Relaxed structures from a DFT study of In on Al's site at the As core of the 30° Shockley partial in AlAs (F-43m)

They can include metastable forms and reference structures, such as a clean host or a free molecule. Learned potentials proposed many of the starting structures, and made any amorphous part.

The defect in the dipole's cell (Al287As288In), relaxed in r2SCAN:
576
Lattice="21.4726 -19.6914 0.9582 20.3661 19.6914 -0.876 0 0 16.0645" pbc="T T T"
As 12.525 9.449 -0.377
Al 14.861 10.246 -0.254
Al 28.769 10.234 -0.314
As 17.218 6.141 -0.205
As 24.186 6.131 -0.176
Al 26.499 6.945 -0.232
Al 19.543 6.951 -0.173
As 19.514 9.409 -0.186
As 26.465 9.402 -0.235
Al 21.834 10.221 -0.182
As 14.882 12.705 -0.228
Al 17.215 13.515 -0.153
Al 24.147 13.494 -0.176
Al 17.289 3.686 -0.138
Al 24.258 3.675 -0.119
As 21.833 12.68 -0.146
As 17.277 15.974 -0.063
As 24.166 15.951 -0.099
Al 15.238 0.415 0.039
Al 22.068 0.399 0.028
Al 19.609 16.807 -0.041
As 12.993 -0.466 0.125
Al 26.908 -2.859 0.223
Al 13.018 -2.929 0.279
As 29.34 -6.942 0.382
As 31.692 -3.593 0.37
Al 10.743 -6.309 0.464
Al 31.671 -6.076 0.473
As 10.778 -3.896 0.468
As 8.401 -7.015 0.593
Al 6.097 -2.914 0.716
Al 34.047 -2.817 0.827
As 6.141 -0.446 0.864
Al 3.905 0.439 0.961
As 41.279 -0.422 1.065
Al 38.979 0.411 1.129
As 34.211 -0.373 1.225
As 4.208 2.884 1.216
Al 6.559 3.688 1.284
As 6.653 6.15 1.37
Al 34.544 3.749 1.476
As 34.585 6.199 1.511
As 32.237 3.021 1.634
Al 8.989 6.972 1.568
Al 11.347 10.278 1.611
As 13.71 6.144 1.708
Al 29.955 7.007 1.657
As 29.938 9.453 1.676
As 9.599 -0.613 1.754
As 11.517 2.78 1.789
Al 13.805 3.684 1.809
Al 27.724 3.682 1.827
As 20.708 6.133 1.843
As 27.663 6.143 1.77
Al 23.026 6.947 1.832
Al 16.042 6.959 1.791
As 16.025 9.419 1.767
As 22.993 9.404 1.822
Al 18.353 10.23 1.821
Al 25.308 10.216 1.782
As 25.299 12.673 1.815
As 30.079 -0.427 1.919
As 18.461 2.861 1.893
As 25.421 2.859 1.893
Al 20.779 3.676 1.903
As 18.366 12.69 1.857
Al 20.688 13.509 1.874
Al 23.057 16.801 1.938
As 23.255 -0.422 2.038
Al 25.561 0.403 2.004
As 20.739 15.969 1.96
As 16.305 -0.417 2.102
Al 11.805 0.366 2.08
Al 18.609 0.408 2.055
As 18.757 -16.817 2.208
Al 21.07 -15.987 2.169
As 21.143 -13.527 2.246
Al 21.14 -6.149 2.25
As 21.08 -3.692 2.18
Al 16.438 -2.874 2.211
Al 23.397 -2.875 2.183
Al 16.527 -12.691 2.307
Al 23.465 -12.708 2.254
As 16.532 -10.236 2.332
As 23.492 -10.247 2.281
Al 18.845 -9.423 2.285
Al 25.818 -9.429 2.324
As 18.823 -6.965 2.268
As 25.812 -6.969 2.296
As 14.14 -3.71 2.308
As 28.097 -3.684 2.271
Al 30.421 -2.828 2.307
Al 32.212 0.669 2.302
Al 14.182 -6.169 2.35
Al 28.138 -6.141 2.367
Al 9.564 -3.016 2.396
As 30.489 -10.247 2.478
Al 11.894 -9.452 2.464
As 11.88 -7.003 2.496
As 32.84 -6.936 2.514
Al 7.241 -6.211 2.615
Al 35.186 -6.153 2.729
As 7.256 -3.761 2.671
Al 7.502 0.413 2.737
As 35.241 -3.693 2.816
Al 37.594 -2.884 2.911
As 2.838 -0.426 2.978
Al 0.547 0.418 3.035
As 37.818 -0.43 3.115
Al 35.516 0.374 3.215
As 7.821 2.827 3.257
As 35.663 2.856 3.444
Al 33.432 6.995 3.54
Al 10.19 3.593 3.644
As 10.181 6.079 3.589
As 12.513 9.42 3.64
Al 31.143 3.824 3.675
As 31.102 6.257 3.662
Al 12.512 6.943 3.694
Al 28.78 10.243 3.7
As 28.888 2.86 3.824
As 17.215 6.135 3.813
As 24.192 6.136 3.838
Al 19.541 6.95 3.845
Al 26.503 6.957 3.781
As 19.517 9.409 3.83
As 26.472 9.414 3.78
Al 14.848 10.236 3.764
Al 21.838 10.226 3.835
As 14.868 12.701 3.791
Al 24.165 13.507 3.839
As 14.969 2.855 3.852
As 21.95 2.858 3.92
Al 17.294 3.677 3.892
Al 24.258 3.678 3.894
As 21.847 12.688 3.87
Al 17.202 13.511 3.867
As 24.219 15.973 3.915
As 26.688 -0.42 4.046
Al 22.095 0.403 4.035
Al 28.992 0.382 3.964
As 17.257 15.971 3.962
Al 19.588 16.803 3.98
As 19.796 -0.42 4.054
Al 15.093 0.405 4.083
As 22.21 -16.812 4.176
Al 17.598 -15.995 4.23
Al 24.535 -15.982 4.188
As 17.609 -3.698 4.214
As 24.575 -3.696 4.213
Al 19.915 -2.875 4.18
Al 26.897 -2.866 4.247
As 12.762 -0.448 4.212
As 17.668 -13.53 4.3
As 24.624 -13.522 4.266
Al 19.982 -12.707 4.262
Al 26.958 -12.705 4.328
As 20.001 -10.245 4.29
As 26.994 -10.239 4.346
Al 22.321 -9.427 4.286
As 15.355 -6.978 4.342
As 22.306 -6.968 4.266
Al 17.663 -6.155 4.278
Al 24.631 -6.153 4.29
Al 12.963 -2.898 4.31
As 13.069 -10.254 4.441
Al 15.375 -9.431 4.351
As 29.342 -6.934 4.402
As 31.706 -3.584 4.382
Al 29.325 -9.406 4.459
Al 10.69 -6.15 4.489
Al 31.675 -6.071 4.489
As 10.646 -3.659 4.501
As 8.395 -6.996 4.61
Al 6.175 -2.9 4.723
Al 34.085 -2.848 4.83
As 6.438 -0.433 4.817
Al 4.095 0.413 4.943
Al 32.282 0.668 4.891
As 41.21 -0.425 5.096
Al 38.915 0.413 5.166
As 4.266 2.87 5.212
As 34.422 -0.441 5.26
Al 6.614 3.678 5.266
As 6.663 6.143 5.374
Al 34.566 3.754 5.476
As 34.593 6.202 5.53
Al 9.003 6.94 5.562
Al 11.346 10.271 5.624
As 11.402 2.787 5.726
As 32.279 2.999 5.654
As 13.695 6.121 5.729
Al 29.949 7.015 5.687
As 29.936 9.459 5.697
Al 13.746 3.656 5.817
Al 27.715 3.686 5.816
As 27.658 6.147 5.783
Al 16.032 6.945 5.806
Al 23.028 6.946 5.847
As 16.019 9.408 5.78
As 22.993 9.403 5.839
Al 18.349 10.224 5.835
Al 25.307 10.212 5.799
As 25.295 12.668 5.836
As 18.475 2.86 5.912
As 25.413 2.86 5.906
Al 20.789 3.677 5.921
As 20.711 6.133 5.858
As 18.367 12.685 5.868
Al 20.69 13.508 5.885
Al 23.064 16.808 5.937
As 30.276 -0.361 5.961
Al 18.629 0.406 6.04
Al 25.529 0.403 6.034
As 20.746 15.969 5.965
As 16.332 -0.426 6.059
As 23.232 -0.424 6.066
As 18.739 -16.816 6.227
Al 21.055 -15.985 6.19
As 21.077 -3.694 6.202
Al 16.443 -2.881 6.211
Al 23.393 -2.877 6.202
As 21.137 -13.524 6.263
Al 16.532 -12.689 6.323
Al 23.459 -12.698 6.271
As 23.49 -10.238 6.298
Al 18.846 -9.422 6.304
Al 25.819 -9.421 6.343
As 18.822 -6.965 6.289
As 25.819 -6.959 6.312
Al 21.138 -6.15 6.269
As 14.147 -3.724 6.292
As 28.122 -3.662 6.285
Al 30.451 -2.791 6.319
Al 11.659 0.386 6.282
As 16.533 -10.235 6.353
Al 11.894 -9.458 6.448
As 11.883 -7.011 6.443
Al 14.188 -6.18 6.352
Al 28.148 -6.124 6.384
As 30.496 -10.273 6.481
As 32.836 -6.942 6.53
Al 7.236 -6.22 6.641
Al 9.538 -3.014 6.635
As 7.232 -3.773 6.723
Al 35.179 -6.156 6.755
As 35.226 -3.695 6.858
Al 37.577 -2.879 6.939
As 2.87 -0.416 6.918
Al 0.571 0.419 7.001
Al 7.369 0.441 6.96
As 37.765 -0.42 7.174
As 9.54 -0.608 7.26
Al 35.465 0.434 7.304
As 7.78 2.861 7.299
As 35.66 2.893 7.473
Al 10.166 3.611 7.643
As 10.172 6.091 7.609
Al 33.426 7.002 7.554
Al 31.121 3.76 7.666
As 31.111 6.211 7.668
Al 12.508 6.945 7.711
As 12.512 9.42 7.655
Al 28.769 10.234 7.719
As 14.972 2.857 7.849
As 28.854 2.885 7.83
As 17.219 6.141 7.828
Al 26.499 6.945 7.801
As 19.514 9.409 7.846
As 26.466 9.402 7.798
Al 14.85 10.23 7.779
As 14.876 12.693 7.804
Al 29.028 0.436 7.914
As 21.953 2.855 7.94
Al 17.292 3.687 7.896
Al 24.262 3.675 7.913
As 24.187 6.132 7.856
Al 19.544 6.952 7.86
Al 21.835 10.223 7.851
As 21.835 12.682 7.887
Al 17.209 13.509 7.879
Al 24.149 13.497 7.856
As 24.171 15.956 7.932
As 26.726 -0.408 8.033
As 17.274 15.969 7.968
Al 19.606 16.805 7.99
As 19.764 -0.419 8.08
Al 15.242 0.414 8.073
Al 22.072 0.399 8.061
As 22.226 -16.812 8.177
Al 24.558 -15.984 8.181
As 17.594 -3.694 8.233
As 24.584 -3.689 8.226
Al 19.904 -2.874 8.198
As 12.998 -0.466 8.163
Al 17.601 -15.988 8.254
As 17.669 -13.525 8.319
As 24.628 -13.524 8.271
Al 19.982 -12.703 8.28
Al 26.964 -12.716 8.336
As 20.004 -10.243 8.307
Al 22.323 -9.424 8.303
As 22.311 -6.965 8.282
Al 17.653 -6.153 8.296
Al 24.634 -6.147 8.305
Al 13.018 -2.93 8.315
Al 26.906 -2.857 8.255
As 26.995 -10.248 8.359
Al 15.365 -9.431 8.369
As 15.342 -6.975 8.362
As 29.34 -6.948 8.414
As 31.691 -3.596 8.402
As 13.049 -10.233 8.458
Al 29.329 -9.425 8.466
Al 10.745 -6.311 8.498
Al 31.67 -6.08 8.506
As 10.78 -3.899 8.504
As 8.402 -7.016 8.625
Al 6.102 -2.902 8.743
Al 34.046 -2.819 8.859
As 6.149 -0.428 8.881
Al 3.909 0.444 8.988
As 41.277 -0.424 9.095
Al 38.977 0.41 9.16
As 4.233 2.888 9.236
As 34.211 -0.375 9.258
Al 6.593 3.689 9.299
As 6.652 6.15 9.403
Al 34.543 3.749 9.509
As 34.584 6.198 9.544
Al 8.998 6.94 9.584
Al 11.346 10.269 9.641
As 11.445 2.816 9.688
As 32.236 3.021 9.667
As 13.707 6.139 9.742
Al 29.955 7.007 9.689
As 29.938 9.453 9.709
As 9.598 -0.616 9.792
Al 13.768 3.68 9.818
As 27.663 6.143 9.802
Al 16.04 6.955 9.823
As 16.022 9.414 9.799
Al 25.308 10.216 9.814
As 25.299 12.673 9.846
As 18.467 2.859 9.922
As 25.422 2.859 9.927
Al 20.783 3.676 9.935
Al 27.725 3.682 9.86
As 20.709 6.133 9.875
Al 23.026 6.947 9.864
As 22.993 9.404 9.854
Al 18.351 10.228 9.852
As 18.364 12.688 9.889
Al 20.687 13.508 9.905
As 30.079 -0.427 9.951
Al 25.562 0.403 10.037
As 20.738 15.968 9.991
Al 23.056 16.801 9.967
As 16.311 -0.42 10.133
As 23.257 -0.422 10.071
Al 11.789 0.4 10.089
Al 18.613 0.407 10.086
As 18.754 -16.818 10.238
Al 21.067 -15.986 10.197
As 21.081 -3.693 10.213
Al 16.442 -2.877 10.242
Al 23.398 -2.875 10.215
As 21.141 -13.526 10.277
Al 16.526 -12.692 10.34
Al 23.463 -12.705 10.284
As 23.489 -10.245 10.312
Al 18.845 -9.423 10.318
As 18.824 -6.966 10.301
As 25.81 -6.967 10.327
Al 21.14 -6.149 10.283
As 14.146 -3.719 10.337
As 28.096 -3.684 10.302
Al 30.42 -2.828 10.338
Al 32.212 0.669 10.335
As 16.532 -10.238 10.365
Al 25.816 -9.428 10.355
Al 14.184 -6.176 10.381
Al 28.137 -6.14 10.395
Al 9.566 -3.018 10.431
As 30.494 -10.273 10.499
Al 11.894 -9.454 10.497
As 11.881 -7.005 10.529
As 32.839 -6.943 10.545
Al 7.241 -6.209 10.644
As 7.255 -3.759 10.699
Al 35.184 -6.157 10.76
As 35.24 -3.697 10.848
Al 7.498 0.414 10.768
Al 37.593 -2.886 10.942
As 2.837 -0.425 11.002
As 37.818 -0.431 11.147
Al 0.545 0.419 11.062
Al 35.516 0.373 11.247
As 7.814 2.826 11.292
As 35.663 2.856 11.476
Al 10.187 3.593 11.617
As 10.18 6.079 11.622
Al 33.432 6.995 11.573
Al 31.143 3.823 11.708
As 31.102 6.257 11.695
Al 12.511 6.943 11.727
As 12.513 9.419 11.673
Al 28.779 10.244 11.732
As 17.214 6.133 11.844
Al 26.503 6.957 11.814
As 26.471 9.414 11.812
Al 14.848 10.236 11.796
As 14.869 12.701 11.823
As 14.963 2.854 11.857
As 28.888 2.86 11.857
Al 17.289 3.675 11.911
Al 24.258 3.678 11.927
As 24.192 6.136 11.87
Al 19.54 6.949 11.877
As 19.516 9.408 11.861
Al 21.837 10.225 11.867
As 21.845 12.686 11.901
Al 17.202 13.511 11.899
Al 24.162 13.505 11.871
As 24.213 15.969 11.945
Al 28.993 0.382 11.996
As 21.95 2.857 11.953
As 17.258 15.971 11.994
Al 19.588 16.803 12.011
As 19.797 -0.421 12.088
As 26.688 -0.42 12.079
Al 15.09 0.405 12.107
Al 22.095 0.402 12.068
As 22.21 -16.811 12.198
Al 24.535 -15.98 12.201
As 17.61 -3.699 12.247
As 24.575 -3.696 12.246
Al 19.916 -2.876 12.213
As 12.76 -0.451 12.213
Al 17.598 -15.995 12.262
As 17.668 -13.53 12.332
As 24.624 -13.52 12.294
Al 19.982 -12.707 12.294
As 20.001 -10.245 12.323
Al 22.321 -9.427 12.319
As 22.306 -6.968 12.299
Al 17.664 -6.155 12.311
Al 24.631 -6.153 12.322
Al 12.964 -2.9 12.328
Al 26.897 -2.866 12.279
Al 26.957 -12.701 12.357
As 26.994 -10.236 12.375
Al 15.376 -9.433 12.385
As 15.356 -6.979 12.375
As 29.343 -6.934 12.426
As 31.706 -3.583 12.413
As 13.069 -10.254 12.474
Al 29.326 -9.406 12.475
Al 10.689 -6.151 12.522
Al 31.675 -6.071 12.517
As 10.646 -3.66 12.535
As 8.394 -6.994 12.641
Al 6.168 -2.908 12.751
As 6.423 -0.445 12.838
Al 34.085 -2.848 12.861
Al 32.283 0.668 12.923
Al 4.085 0.411 12.971
As 41.212 -0.424 13.126
Al 38.916 0.413 13.197
As 4.239 2.871 13.231
As 34.422 -0.441 13.292
Al 6.576 3.684 13.276
As 6.661 6.148 13.403
Al 34.567 3.754 13.509
As 11.455 2.741 13.641
As 34.593 6.202 13.562
Al 8.995 6.973 13.576
As 32.28 2.999 13.687
Al 29.949 7.016 13.719
As 29.936 9.46 13.729
Al 11.348 10.281 13.653
Al 13.76 3.654 13.831
Al 27.715 3.686 13.849
As 13.695 6.122 13.762
As 27.658 6.147 13.815
Al 16.032 6.946 13.838
As 16.02 9.409 13.812
Al 25.307 10.212 13.831
As 18.467 2.861 13.939
As 25.413 2.86 13.939
As 20.71 6.132 13.89
Al 23.027 6.945 13.879
As 22.992 9.402 13.87
Al 18.35 10.225 13.866
As 18.367 12.685 13.9
As 25.294 12.668 13.868
Al 20.69 13.508 13.916
As 30.277 -0.361 13.994
Al 20.784 3.676 13.951
As 20.745 15.969 13.997
Al 23.063 16.806 13.969
As 16.328 -0.423 14.088
As 23.232 -0.425 14.099
Al 18.625 0.407 14.071
Al 25.529 0.403 14.067
Al 21.058 -15.985 14.218
As 21.077 -3.694 14.236
Al 16.44 -2.879 14.242
Al 23.393 -2.877 14.235
As 18.742 -16.816 14.257
As 21.138 -13.525 14.295
Al 23.46 -12.699 14.302
As 23.492 -10.239 14.329
Al 18.846 -9.422 14.337
As 18.822 -6.965 14.323
As 25.82 -6.958 14.344
Al 21.138 -6.15 14.302
As 14.144 -3.721 14.317
As 28.123 -3.663 14.316
Al 11.666 0.368 14.287
Al 16.533 -12.689 14.356
As 16.534 -10.234 14.387
Al 25.82 -9.421 14.374
Al 14.187 -6.177 14.383
Al 28.15 -6.126 14.413
Al 30.452 -2.791 14.351
As 30.492 -10.248 14.503
Al 11.894 -9.457 14.481
As 11.883 -7.01 14.476
As 32.838 -6.934 14.561
Al 7.235 -6.218 14.673
Al 9.535 -3.007 14.666
Al 35.181 -6.151 14.786
As 7.23 -3.771 14.755
As 35.228 -3.691 14.889
Al 37.579 -2.876 14.97
As 2.869 -0.417 14.951
Al 0.571 0.419 15.033
Al 7.333 0.405 14.988
As 37.768 -0.418 15.206
As 9.534 -0.595 15.285
Al 35.467 0.435 15.336
As 7.638 2.823 15.319
As 35.663 2.893 15.505
As 10.174 6.234 15.638
Al 33.426 7.003 15.587
In 10.151 3.608 15.704
Al 31.121 3.76 15.698
As 31.111 6.212 15.7
Al 12.528 6.98 15.741
Al 29.028 0.436 15.946
As 14.968 2.859 15.879
As 28.854 2.885 15.863
As 21.948 2.855 15.972
As 19.759 -0.417 16.112
As 26.726 -0.41 16.065
As 22.222 -16.812 16.209
Al 24.551 -15.985 16.214
Al 19.901 -2.872 16.23
Al 17.605 -15.988 16.286
As 24.629 -13.525 16.303
Al 19.984 -12.704 16.313
As 20.006 -10.244 16.34
Al 22.325 -9.425 16.336
As 22.312 -6.966 16.315
Al 17.652 -6.15 16.328
Al 24.636 -6.148 16.337
As 17.59 -3.692 16.265
As 24.584 -3.69 16.259
As 17.671 -13.525 16.351
Al 26.964 -12.715 16.368
As 26.996 -10.247 16.391
Al 15.364 -9.427 16.402
As 15.339 -6.97 16.395
As 13.049 -10.232 16.49
Al 29.327 -9.416 16.498
